Calculated properties

Q: What does HSE06 give for ZrRh2Zn (Fm-3m)?
A: The density of states within about 0.2 eV of the Fermi level is 0.135 states/eV per atom.

Task: estimate the r2SCAN+D3(BJ) result for Ca2RuH6 (Fm-3m).
Answer: formation energy -0.7 eV/atom

Q: What does r2SCAN give for Hf2Ge (I4/mcm) (under uniaxial strain of +3% in the [100] direction)?
A: The volume is 20 Å³/atom.

Q: What does SevenNet-l3i5 (machine-learned potential) give for MgSnHg2S4 (Cm)?
A: The lowest optical phonon at the zone centre (negative if imaginary) is 24.98 cm⁻¹.